First-principles data

At the DFT-PBEsol level, Rh4NiCu in P3m1, trigonal (uniaxial ε_[0001] = -2.4%, ε⊥ = 0) shows a net spin moment of 0.2 μB per atom. According to revTPSS, Mn3Fe2Ni in P3m1 has a net spin moment of 2.7 μB per atom. At the DFT-PBEsol level, TiFe5B2 in Immm (on the lattice of HfFe5B2) shows a net spin moment of 1.1 μB per atom. According to WC, Ni2In-type Mn2Sn (spin-polarized, FM) has a net spin moment of 1.9 μB per atom. In the lab, Mn2Sn (P63/mmc) shows a saturation moment per atom of 0.9 μB. According to SOGGA, BaCuMnTe3 in P21/m, monoclinic has a net spin moment of 0.7 μB per atom. According to DFT-HSE06, CrOsCo4Al2 in R-3m has a net spin moment of 1.0 μB per atom. At the DFT-HSE06 level, CrAs2S4 in P-1, triclinic shows a net spin moment of 0.0 μB per atom. According to DFT-r2SCAN, UPb in I41/amd, tetragonal has a net spin moment of 1.5 μB per atom. According to DFT-r2SCAN, Ni2AgPt4 in Imm2, orthorhombic has a net spin moment of 0.4 μB per atom. At the BEEF-vdW level, Pt6FeIr in P-3m1, trigonal shows a net spin moment of 0.6 μB per atom. At the DFT-PBEsol level, Cr3Al2B2 in Cmmm, orthorhombic ((001)-plane biaxial strain: +1%) (remark: not the ground state) shows a net spin moment of 0.4 μB per atom. According to DFT-r2SCAN, Co3PdPt2 in Amm2, orthorhombic (antiferromagnetic order between adjacent (010) planes) has a net spin moment of 0.0 μB per atom. At the DFT-r2SCAN level, MgCdMn4S2Se4 in P1, triclinic (keeping the MgCdZn4S2Se4 lattice) shows a net spin moment of 1.7 μB per atom. At the PBEsol+SOC level, Rb2AgNiF6 in Fm-3m, cubic shows a net spin moment of 0.1 μB per atom. According to WC, VMn2Si in P4/mmm, tetragonal ((001)-plane biaxial strain: -1.5%) has a net spin moment of 0.2 μB per atom. According to DFT-PBEsol, AlMnSb2O8 in Cmmm, orthorhombic has a net spin moment of 0.3 μB per atom. According to DFT-PBEsol, La3FeInS7 in P63, hexagonal (remark: not the ground state) has a net spin moment of 0.3 μB per atom. According to DFT-r2SCAN, Ti3IrCo2 in P-3m1, trigonal (+3% strain applied along the [1-100] axis) has a net spin moment of 0.4 μB per atom. According to DFT-PBEsol, Fe6CoAl in P4/mmm has a net spin moment of 1.9 μB per atom. According to HSE12, FeBi3O7 in C2221, orthorhombic (remark: not the ground state) has a net spin moment of 0.3 μB per atom. According to N12, ReAu3Cu in C2/c has a net spin moment of 0.2 μB per atom. According to PBEsol0, Mn3B7O13Br in F-43c, cubic (moments aligned in the same direction) has a net spin moment of 0.6 μB per atom. According to WC, MnIr2Zn in Fm-3m, cubic (remark: not the ground state) has a net spin moment of 0.8 μB per atom. According to DFT-PBEsol, Co2Ni3Pd3 in P2/m, monoclinic (uniaxial ε_[010] = +2%, ε⊥ = 0) has a net spin moment of 0.8 μB per atom. According to DFT-PBEsol, Mn2Ge in P63/mmc, hexagonal (-1% strain applied along the [0001] axis) has a net spin moment of 1.4 μB per atom. At the LDA+SOC level, Ni3AuAl2 in P6/mmm, hexagonal (keeping the Ni3AuIn2 lattice) (remark: doubtful) shows a net spin moment of 0.0 μB per atom. According to r2SCAN+rVV10, L10 NiPt in P4/mmm (+1.5% shear strain between [001] and [100]) has a net spin moment of 0.6 μB per atom. Measurements on unstrained NiPt (disordered, Fm-3m) find a saturation moment per atom of 0.25 μB (disordered, vibrating sample magnetometer). According to DFT-HSE06, CoO in P63mc, hexagonal (remark: not the ground state) has a net spin moment of 1.5 μB per atom. At the WC level, IrCoAl2 in P4/mmm, tetragonal ((001)-plane biaxial strain: +1%) shows a net spin moment of 0.1 μB per atom. At the r2SCAN+SOC level, H4NiO2F2 in C2/m shows a net spin moment of 0.2 μB per atom. At the optB86b-vdW level, MnRh2In in P4/mmm shows a net spin moment of 1.1 μB per atom. At the DFT-PBEsol level, MnV5B8 in C2, monoclinic ((100)-plane biaxial strain: -1.5%) shows a net spin moment of 0.0 μB per atom.